Compound  Space group  experimental value  Functional  Wavenumber of the highest-lying longitudinal polar phonon [1/cm]
monoclinic NaTmS₂O₈  P2₁/m  -  r²SCAN  1315
InMoO4  P-3m1  -  r²SCAN+U  971
orthorhombic ScYBa₂O₅  Cmc2₁  -  r²SCAN  639
monoclinic BaAgSe₂O₆  C2/c  -  r²SCAN and HSE06  847
rhombohedral Co₂GeO₄  R-3m  -  r²SCAN+U and PBEsol+U  743
monoclinic BaLiBO₃  P2₁/c  -  r²SCAN  1354
monoclinic CuAlO₅As  P2₁/c  -  r²SCAN and HSE06  1019
rock-salt BaO  Fm-3m  zone-centre LO phonon = 425 cm⁻¹ (cubic)  r²SCAN  404
tetragonal SnAg₂CaS₄  I-42m  -  r²SCAN and r²SCAN+rVV10  376
orthorhombic FeRb₂F₅  Pnma  -  r²SCAN+U and HSE06  568
monoclinic TiF₃  C2/c  -  r²SCAN+U and HSE06  703
monoclinic Na₃K₂P₃O₁₀  C2/c  -  r²SCAN  1240
monoclinic GdLa₁₅O₂₄  C2  -  r²SCAN and HSE06  555
tetragonal Mo₂ScCaO₈  I-4  -  r²SCAN+U and HSE06  887
BaSrZnO3  Cmcm  -  r²SCAN  536
tetragonal CaBaF₄  P4/mmm  -  r²SCAN  410
hexagonal Li₃As  P6₃/mmc  -  r²SCAN  453
monoclinic V₂MnO₆  C2/c  -  r²SCAN+U and HSE06  1014
orthorhombic BiMg₂O₆P  Pnma  -  r²SCAN  1148
cubic V₂TiO₇  Pa-3  -  r²SCAN  1029
tetragonal AgBaTeF  P4/nmm  -  r²SCAN and r²SCAN+rVV10  319
trigonal BiI₃  P-31m  -  r²SCAN and r²SCAN+rVV10  151
monoclinic YSrF₅  C2/c  -  r²SCAN  512
monoclinic V₃MgO₈  C2/c  -  r²SCAN+U and HSE06  1062